Compound & Case & Functional & Remark & Binding energy of the Ir 4f7/2 photoemission line (zero at the Fermi level, calibrated using one measured line) [eV] & Ir 4f7/2 CLS relative to the substrate component [eV] \\
\hline
clean Ir(111) & surface Ir atom (bonded to 9 Ir, and to Cl and Mo of the adsorbate; 0.1 Å above the adsorbate-free surface's top heavy atom) beside reacted MoOCl4 (split into Cl3MoO (on Ir) and Cl (on Ir)), at a coverage of 0.98/nm² & RPBE ΔSCF on r2SCAN+rVV10 geometries & its lab check passed, but had no case like this; other products may be lower & 60.55 & -0.26 \\